| compound | symmetry | case | functional | remark | result |
|---|---|---|---|---|---|
| Li2AlIrO4 (lithium aluminum iridium oxide) | P2/m | -1% biaxial strain in the (100) plane | DSH | - | calculated band-gap energy 4.8 eV |
| Ru4NiPt3P4 | P-43m | - | r2SCAN+rVV10 | doubtful | DOS within ~0.4 eV of EF 0.488 states/eV per atom |
| Na2LiAu3C6 (sodium lithium gold carbide) | R32 | - | HISS | - | elastic stiffness coefficient c33 472.6 GPa; elastic stiffness coefficient c44 2.76 GPa; maximum phonon frequency at Γ (simulation cell) 2131 cm⁻¹; VRH Poisson's ratio 0.293 |
| Fe6AlGaSi4 | I4/mmm | -1.5% uniaxial strain along [001] | DFT (r2SCAN) | - | mean lateral strain ε_lat 0.384 % |
| AsGa4PSb2 | Amm2 | - | DFT (r2SCAN) | - | ΔHf -0.3 eV/atom |
| Pt3SSe2Te3 | P3m1 | +2% uniaxial strain along [1-100] | DFT (LDA) | doubtful | DOS within ~0.2 eV of EF 0.350 states/eV per atom |
| Ag2In2Se5TeZn2 | P1 | - | DFT (r2SCAN) | - | calculated smallest direct gap 0.406 eV |
| MgPb3Sn2Se6 (magnesium lead tin selenide) | P3m1 | - | r2SCAN+SOC | - | average volume per atom 27 Å^3/atom |